When MoNb4Ti (F-43m, cubic) (in the unit cell of TiV4Mo) is calculated with DFT-PBEsol, the DOS within ~0.2 eV of EF is 0.714 states/eV per atom, the Voigt–Reuss–Hill shear modulus is 75.23 GPa, the Young's modulus (Voigt–Reuss–Hill average) is 212.1 GPa, the elastic stiffness constant C11 is 486.9 GPa, the elastic stiffness constant C12 is 342.9 GPa and the elastic stiffness constant C44 is 77.46 GPa.

We ran WC on SnY4GeSe2 (P2/m, monoclinic) and found that its DOS within ~0.2 eV of EF is 0.260 states/eV per atom.

When Bi3Se4 (R-3m, rhombohedral) (+2% strain along [0001], no Poisson relaxation) is calculated with rev-vdW-DF2, the DOS within ~0.2 eV of EF is 0.411 states/eV per atom, the strain energy is 1.036 meV atom⁻¹ and the uniaxial stress (+ tensile, − compressive) is 0.579 GPa.

When Nb3In (Pm-3n) (-1% biaxial strain in the (001) plane) is calculated with DFT-HSE06, the DOS within ~0.2 eV of EF is 0.971 states/eV per atom, the strain energy is 2.653 meV atom⁻¹ and the average in-plane stress (tensile positive) is -1.610 GPa.

When Nb3Te2 (I4/mmm, tetragonal) (uniaxial [110] strain of +0.75%) is calculated with DFT (LDA), the DOS within ~0.2 eV of EF is 0.502 states/eV per atom.

We ran mTASK on BiSnCa2O6 (R3, rhombohedral) and found that its DOS within ~0.2 eV of EF is 0.228 states/eV per atom.

When Pt2Ni3B2 (C2/m) (at 3 GPa) is calculated with DFT-PBEsol, the DOS within ~0.2 eV of EF is 0.488 states/eV per atom.

We ran PBEsol+U on In3Lu2Ce (P4/mmm, tetragonal) and found that its DOS within ~0.2 eV of EF is 1.508 states/eV per atom, its electron spin polarization in an energy window around EF is 46.63 % and its largest single-site spin moment (m_max) is 0.675 μB.

When WPbS2Se2 (P-3m1, trigonal) is calculated with TM, the DOS within ~0.2 eV of EF is 0.368 states/eV per atom.

We ran DFT-PBEsol on SnGe5C2 (Pmm2, orthorhombic) and found that its DOS within ~0.2 eV of EF is 0.054 states/eV per atom.

When RuCo3Ir (R3m, rhombohedral) is calculated with DFT-r2SCAN, the DOS within ~0.2 eV of EF is 1.024 states/eV per atom, the electron spin polarization in an energy window around EF is -36.31 % and the largest single-site spin moment (m_max) is 2.071 μB.

We ran DFT-PBEsol on η-Sn4Au (Ccce, orthorhombic) ([100], [010] shear strain component = +4.5%) and found that its DOS within ~0.2 eV of EF is 0.432 states/eV per atom and its τ_shear is 0.217 GPa.

When Ti3Ru2Fe (P4/mmm) (at 3 GPa) is calculated with DFT-PBEsol, the DOS within ~0.2 eV of EF is 0.323 states/eV per atom.

When Au3Li3Mn2 (Pmmm, orthorhombic) is calculated with HISS (remark: not the ground state), the DOS within ~0.2 eV of EF is 0.277 states/eV per atom, the electron spin polarization in an energy window around EF is -11.24 % and the largest single-site spin moment (m_max) is 4.662 μB.

When InTi4N2S (P-6m2, hexagonal) ((11-20) plane strained biaxially by +1.2%) is calculated with WC, the DOS within ~0.2 eV of EF is 0.545 states/eV per atom.

When PbTi5 (Cmmm, orthorhombic) is calculated with DFT-HSE06, the DOS within ~0.2 eV of EF is 0.658 states/eV per atom, the Voigt–Reuss–Hill shear modulus is 59.66 GPa, the Young's modulus (Voigt–Reuss–Hill average) is 152.9 GPa, the VRH Poisson's ratio is 0.281, the polycrystalline longitudinal sound velocity is 5.358 km/s and the transverse acoustic velocity vT in polycrystalline form is 2.957 km/s.

When CuCo (Pm-3m, cubic) is calculated with DFT-r2SCAN, the DOS within ~0.2 eV of EF is 0.866 states/eV per atom, the mean magnitude of the group velocity on the Fermi surface is 3.461 10⁵ m/s, the electron spin polarization in an energy window around EF is -65.03 %, the elastic stiffness constant C11 is 35.25 GPa, the elastic stiffness constant C12 is 207.0 GPa and the elastic stiffness constant C44 is -23.02 GPa.

We ran DFT-HSE06 on Mg2ZnAl (P63/mmc) and found that its DOS within ~0.2 eV of EF is 0.263 states/eV per atom.

We ran DFT-HSE06 on Pu4SeS3 (Pm-3m, cubic) (biaxially strained by +2.4% in the (001) plane, cell otherwise fixed) and found that its DOS within ~0.2 eV of EF is 0.359 states/eV per atom, its electron spin polarization in an energy window around EF is 59.74 % and its largest single-site spin moment (m_max) is 5.160 μB.

When rock-salt GaTe (Fm-3m) (at 6 GPa) is calculated with SCAN, the DOS within ~0.2 eV of EF is 0.327 states/eV per atom and the mean magnitude of the group velocity on the Fermi surface is 13.69 10⁵ m/s.

When RhIn3 (Cmcm) is calculated with DFT-PBEsol, the DOS within ~0.2 eV of EF is 0.348 states/eV per atom and the relative energy vs. the P42/mnm polymorph is 24.21 meV atom⁻¹.

We ran DFT-PBEsol on Y4Po3Te (Pm-3m) and found that its DOS within ~0.2 eV of EF is 0.602 states/eV per atom.

When HfPd2In (P4/mmm) (+1.6% biaxial strain in the (001) plane) is calculated with MS-B86bl, the DOS within ~0.2 eV of EF is 0.515 states/eV per atom, the mean magnitude of the group velocity on the Fermi surface is 4.005 10⁵ m/s, the strain energy is 5.320 meV atom⁻¹ and the average in-plane stress (tensile positive) is 2.907 GPa.

When PtPd2Al (Fmmm) is calculated with DFT-HSE06, the DOS within ~0.2 eV of EF is 0.322 states/eV per atom.